First-principles data

formula & symmetry & case & experiment & theory & remark & result \\
\hline
K$_2$SrI$_4$ & C2/m & - & - & r2SCAN meta-GGA & - & E$_f$ -1.92 eV per atom \\
Al$_5$P$_3$BiSb & R3m & - & - & DFT (PBEsol) & without LO-TO splitting & highest phonon wavenumber at q = 0 (without LO–TO splitting) 433 1/cm \\
Ti$_2$CuPdAl$_2$ & C2/m & with the lattice vectors of Zr$_2$CuPdAl$_2$ & - & HISS & - & total magnetic moment per atom 0.62 μB per atom \\
In$_3$AlAs$_2$SbP & Cm & - & - & PET-OMAD-S (machine-learned potential) & - & aggregate compressional wave velocity V$_P$ 4.201 km/s; isotropic aggregate V$_S$ 2.243 km/s; elastic-constant Debye temperature T$_D$ 247.0 K \\
HfZr2SiC4 & P3m1 & +1.5% biaxial strain in the (11-20) plane & - & HSE06 hybrid DFT & - & calculated energy gap 1.28 eV \\
Ba$_3$CaTe$_4$ & Cmmm & - & - & PET-MAD-S 1.6+D3(BJ) (machine-learned potential) & - & Hill shear modulus 19.81 GPa; E$_{Hill}$ 49.84 GPa; VRH Poisson's ratio 0.258; aggregate compressional wave velocity V$_P$ 3.490 km/s; isotropic aggregate V$_S$ 1.994 km/s; elastic-constant Debye temperature T$_D$ 192.7 K \\
GeSi$_{11}$ & P$\bar{4}$m2 & - & - & DFT (PBEsol) & - & C$_{13}$ 60.84 GPa; C$_{33}$ 152.8 GPa; C$_{44}$ 73.17 GPa; VRH Poisson's ratio 0.228; Vickers hardness (empirical model) 9.204 GPa; aggregate compressional wave velocity V$_P$ 8.148 km/s \\
CdHgSn$_2$S$_2$ & Pm & - & - & HSE06 hybrid DFT & - & calculated energy gap 0.00 eV \\
LiYSeTe & R3m & - & - & DD-RSH-CAM & - & calculated energy gap 1.95 eV \\
Ag$_2$Pt$_5$Cu & I4/mmm & - & - & rMS-RPBEl & doubtful: it includes the strain energy of another functional's geometry & E$_f$ 0.02 eV per atom \\
MoWAl & I4mm & - & - & r2SCAN meta-GGA & - & density 10.96 g/cm3; mean NN distance 2.684 Å; lattice parameter a 3.241 Å; cell parameter along the c axis 8.847 Å; average of the 14 shortest interatomic distances from the Mo site 2.899 Å \\
wurtzite ZnS & P63mc & -4.5% uniaxial strain along [1-100] & unstrained ZnS (2H, P63mc): band gap 3.91 eV (2 K, gap at Gamma) & M05-2X & - & calculated energy gap 5.70 eV \\
ScPt$_2$Ga & P4/mmm & - & - & HSE12 & - & C$_{13}$ 99.97 GPa; C$_{33}$ 354.8 GPa; C$_{44}$ 57.17 GPa; VRH Poisson's ratio 0.341; aggregate compressional wave velocity V$_P$ 4.399 km/s; isotropic aggregate V$_S$ 2.160 km/s \\
In3GaAlN5 & R3m & - & - & evGW0@r²SCAN & - & calculated energy gap 0.97 eV \\
MnAg2 & P4/nmm & - & - & HSE06 hybrid DFT & not the ground state & density of states within about 0.2 eV of the Fermi energy 0.343 states/eV per atom; largest local spin magnetic moment μ$_{spin}$ 4.447 μ_B \\
3R-copper aluminum dioxide & - & - & - & r2SCAN meta-GGA & - & highest Gamma-point phonon wavenumber of the calculated cell 773.1 1/cm \\
AgHg2AlTe4 & I-42m & - & - & PET-OMat-S (machine-learned potential) & without LO-TO splitting & highest phonon wavenumber at q = 0 (without LO–TO splitting) 284 1/cm \\
Cu$_2$FeSiS$_4$ & I$\bar{4}$2m & - & - & PBEsol+DMFT & not the ground state & calculated energy gap 1.58 eV \\
Li$_6$S$_2$Se & I4/mmm & - & - & DFT-LDA & - & mean atomic volume 15.6 Å³ per atom \\
Ge$_4$PbC$_3$ & P3m1 & with the lattice vectors of Ge$_4$SnC$_3$ & - & GFN1-xTB (tight binding) & without LO-TO splitting & highest phonon wavenumber at q = 0 (without LO–TO splitting) 890 1/cm \\
Ti$_2$Co & I4/mmm & P = 8 GPa & - & optB88-vdW & - & total magnetic moment per atom 0.01 μB per atom \\
SrMgNI & P-6m2 & - & - & r2SCAN meta-GGA & - & directionally averaged hole effective mass (harmonic mean) 0.542 m₀ \\
Ca$_2$O$_2$Cl$_3$ & C2/m & uniaxial strain ∥ [100]: -2% & - & HSE06 hybrid DFT & - & mean atomic volume 22.9 Å³ per atom \\
BaCu$_2$S$_2$ & I4$_1$/amd & -3% biaxial strain parallel to (001), zero out-of-plane strain & - & r2SCAN meta-GGA & - & E$_{strain}$ 13.12 meV atom⁻¹; average in-plane stress (tensile positive) -3.023 GPa \\
Pb$_2$GeSn & P3m1 & -2.4% biaxial strain parallel to (0001), zero out-of-plane strain & - & PET-OMat-S (machine-learned potential) & without LO-TO splitting & highest phonon wavenumber at q = 0 (without LO–TO splitting) 175 1/cm \\
Ca2Al3 & Fdd2 & - & - & r2SCAN meta-GGA & - & electrical resistivity at 300 K 58.9 uOhm cm \\
Hf$_3$Se$_5$Te & P3m1 & - & - & HSE06+D3(BJ) & doubtful: it includes the strain energy of another functional's geometry & E$_f$ -1.43 eV per atom \\
Sn2Pb3Si3 & Cmm2 & -1% biaxial strain in the (001) plane & - & DFT (PBEsol) & - & density of states within about 0.2 eV of the Fermi energy 0.206 states/eV per atom; E$_{strain}$ 1.097 meV atom⁻¹; average in-plane stress (tensile positive) -0.564 GPa \\
wurtzite gallium monoarsenide & - & -1% biaxial strain parallel to (11$\bar{2}$0) & - & DFT-LDA & - & E$_{strain}$ 2.292 meV atom⁻¹; average in-plane stress (tensile positive) -1.626 GPa \\
fluorite-type nickel disilicide & - & +2.4% biaxial strain parallel to (111) & - & GFN1-xTB (tight binding) & without LO-TO splitting & highest phonon wavenumber at q = 0 (without LO–TO splitting) 203 1/cm \\
Ti$_2$CSb & R$\bar{3}$m & - & - & r2SCAN meta-GGA & - & phonon contribution to the basal-plane electrical resistivity at 300 K 26.35 uOhm cm; c-axis electron-phonon resistivity at 300 K 67.67 uOhm cm; e-ph coupling constant 0.749; mean free path l$_e$ of conduction electrons at 300 K 2.863 nm \\
HfAuCu$_4$ & F$\bar{4}$3m & P = 8 GPa & - & WC & without LO-TO splitting & highest phonon wavenumber at q = 0 (without LO–TO splitting) 393 1/cm \\